Calculated properties

SrAl2ThO6 in I4/mmm by DD-RSH-CAM with spin-orbit coupling => calculated DD-RSH-CAM minimum direct gap minus fundamental gap 0.00 eV
Br12 Ir1 Sc7 in R$\bar{3}$, no. 148 by HSE06 => calculated smallest valence-to-conduction band separation at the same k-point 0.52 eV
Ba8 Hf1 O24 Sc3 Ta4 in Pm$\bar{3}$m, no. 221 by r²SCAN => volumetric mass density 7.46 g cm⁻³, energy above the convex hull of competing phases 7 meV atom⁻¹, crystal binding energy relative to isolated atoms 6.84 eV/atom, DOS at the Fermi level 0.15 per eV per atom
Cr1 O6 W2 in P4$_{2}$/mnm, no. 136 by r²SCAN => ΔH$_{f}$ -2.24 eV/atom
Hf2 N1 in Pnnm, no. 58, O at infinite dilution by r²SCAN => solution energy of O on the N site -5.37 eV, heat of solution of oxygen on the nitrogen sublattice at the solubility limit 0.27 eV, O_N defect relaxation volume ΔV$_{rel}$ -0.3 Å3
Zr2Ru2C3 in C2/m by PBE0 => volumetric mass density 7.99 g cm⁻³, energy above the convex hull of competing phases 167 meV atom⁻¹
As1 Pd3 in Pnma, no. 62, (011) surface plane by r²SCAN (remark: on (011), with the saddle 0.06 eV below the gas) => ΔE‡_diss from H$_{2}$(g) (r²SCAN) 0 eV
Zr$_{2}$SnC MAX phase, (10$\bar{1}$0) surface plane by r²SCAN => specific surface energy 1.58 J m-2